With PBEsol+SOC, we obtain for the (110) surface of MoFe4 (I4/m) (4.5 Å film) (remark: doubtful) a specific surface energy of 3.15 J/m^2. Calculations on In at the Al position (site 1 of 2) in trigonal Al1 Ga3 P4 (No. 156) (substitution level 1/6) with r²SCAN yield a lattice parameter a of 3.860 Å, a c lattice constant of 25.46 Å, a doped-site bond distance d_avg, averaged over the 4 nearest neighbours of 2.512 Å and a relative variation of the volume per atom of 0.952 %. With DD-PBE0, we obtain for a neutral Rb-site vacancy in tetragonal F1 H5 Rb2 Si1 (No. 107) (36-atom host supercell) (remark: doubtful) a net μ_spin per cell of 0.500 Bohr magnetons and a max. atomic spin moment ms of 0.054 Bohr magnetons. Calculations on a neutral Bi-site vacancy in tetragonal Au4 Bi1 Pd3 (No. 139) (32-atom supercell, referenced to the pure elements) with rev-vdW-DF2 (remark: doubtful: it includes the strain energy of another functional's geometry) yield an energy of formation of 1.02 eV. Calculations on Zn2SnSiAs4 (I-42m) with HSE yield a volume per atom of 23.4 A^3/atom. With DFT-LDA, we obtain for L12 Cu3Al (No. 221) a density of states N(E) averaged over approximately EF ± 0.4 eV of 0.292 states/eV per atom. With r²SCAN, we obtain for Cr at the Pt position in cubic Pt3 V1 (No. 221) (substitution level 1/24) a substitutional energy of 0.37 eV. Calculations on Zn at the In position in rhombohedral In1 K1 O2 (No. 166) (substitution level 1/7) with EV93 yield a calculated largest energy gap near the Fermi level of 2.683 eV and a calculated occupied-unoccupied gap of 0.000 eV.